Computed values

Formula & Symmetry & System & Method & Remark & Result & measured \\
\hline
orthorhombic hafnium tantalum niobium oxide (HfTa₂NbO₈) & Imm2 & [010] axis strained uniaxially by -3% & r2SCAN & - & largest Ta–ligand distance in the first coordination shell 2.097 Å; average strain perpendicular to the loading direction 0.776 % & - \\
hexagonal beryllium lanthanum phosphide (Be₃La₂P₄) & P6̄m2 & - & AM05 & - & formation energy per atom -0.61 eV per atom & - \\
monoclinic indium gallium antimonide (In₂GaSb₃) & Cc & - & PBE & - & average volume per atom 34.2 Å³/atom & - \\
monoclinic SnGe₇Se₅Te₃ & Pm & (001) biaxial strain, ε = +1.5% & rev-vdW-DF2 & - & average volume per atom 26.4 Å³/atom & - \\
orthorhombic Sn₂GeSi₂ & Imm2 & - & r2SCAN & - & DOS near EF (about ±0.2 eV) 0.037 states/eV per atom & - \\
ZnTe & F-43m & -3% biaxial strain in the (110) plane, other dimensions held & PBE0@PBE & - & calculated Eg (direct) 2.834 eV & unstrained ZnTe (cubic, F-43m): band gap 2.25 eV (300 K) \\
monoclinic MnVAs₂Br₂ & Pm & at 0.5 GPa & PBEsol & doubtful & DOS near EF (about ±0.2 eV) 0.456 states/eV per atom; DOS spin polarization near EF -1.05 % & - \\
orthorhombic HfW₃S₄O₄ & Cmmm & (001) biaxial strain, ε = -0.75% & optB88-vdW & - & DOS near EF (about ±0.4 eV) 0.412 states/eV per atom & - \\